Simulation summary

Nb6Mo5Pt in Immm, no. 71 was studied in DFT-LDA (remark: doubtful: it includes the strain energy of another functional's geometry), where its formation enthalpy equals -0.20 eV per atom. A sheet of VTaCSe2 in P3m1 (1 layer) was studied in r2SCAN+D3(BJ), where its formation enthalpy equals -0.77 eV per atom. TiS in I41md was studied in r2SCAN+D3(BJ)-ATM, where its formation enthalpy equals -1.76 eV per atom. Experiment gives TiS (P63/mmc) a formation enthalpy of -65 kcal/mol (298 K). HfZrMo2Si2 in Pmn21, no. 31 was studied in HSE (remark: doubtful: it includes the strain energy of another functional's geometry), where its formation enthalpy equals -0.79 eV per atom. WMoS2Te2 in P-3m1, no. 164 was studied in vdW-DF3-opt2, where its formation enthalpy equals -0.54 eV per atom. Ta4MoWCo10 in Fmmm was studied in GGA-PBEsol, where its formation enthalpy equals -0.15 eV per atom. Within GGA-PBEsol, Au2Sb in P63/mmc is found to have a formation enthalpy of 0.01 eV per atom. YSi2TaO8 in I-4m2, no. 119 was studied in MACE-MPA-0 (machine-learned potential), where its formation enthalpy equals -3.11 eV per atom. barium zincate in Pna21, no. 33 was studied in r²SCAN, where its formation enthalpy equals -2.18 eV per atom. YBO2Se in Cmc21, no. 36 was studied in DFT-LDA (remark: doubtful: it includes the strain energy of another functional's geometry), where its formation enthalpy equals -2.69 eV per atom. A nanosheet of WSSe in Pnma, no. 62 (1L nanosheet) was studied in r2SCAN+D3(BJ), where its formation enthalpy equals -0.72 eV per atom. SrCa5Ga4P8 in C2 was studied in HSE, where its formation enthalpy equals -0.96 eV per atom. CoAg3Cu2 in C2/m, no. 12 was studied in MACE-MPA-0 (machine-learned potential), where its formation enthalpy equals 0.22 eV per atom. Pd5Zn4Al in P4/mmm, no. 123 was studied in PET-OMat-S (machine-learned potential), where its formation enthalpy equals -0.63 eV per atom. Within DFT-LDA, TaMoS2Se2 in P2/m (remark: doubtful: it includes the strain energy of another functional's geometry) is found to have a formation enthalpy of -0.95 eV per atom. Within HSE, GaSn2Sb in I-42d, no. 122 (remark: doubtful: it includes the strain energy of another functional's geometry) is found to have a formation enthalpy of -0.03 eV per atom. TaSn3S8 in C2/m, no. 12 was studied in r²SCAN (remark: doubtful: it includes the strain energy of another functional's geometry), where its formation enthalpy equals -0.66 eV per atom. Cs2AgAuBr2Cl4 in Fmmm, no. 69 was studied in DFT-LDA (remark: doubtful: it includes the strain energy of another functional's geometry), where its formation enthalpy equals -1.23 eV per atom. Sc5AgSe4S4 in Imm2, no. 44 was studied in N12, where its formation enthalpy equals -1.45 eV per atom. Within GGA-PBEsol, Ni3Al2AgCu9 in Cm is found to have a formation enthalpy of -0.03 eV per atom. MgBeSn2As4 in I-4, no. 82 was studied in r²SCAN, where its formation enthalpy equals -0.32 eV per atom. Sc5Te3 in P63/mcm, no. 193 was studied in r²SCAN, where its formation enthalpy equals -0.94 eV per atom. Within HSE, HfCuGeSi in P4/nmm, no. 129 (remark: doubtful: it includes the strain energy of another functional's geometry) is found to have a formation enthalpy of -0.46 eV per atom. Within PET-OMat-S (machine-learned potential), LaRhP in P63/mmc, no. 194 is found to have a formation enthalpy of -1.26 eV per atom.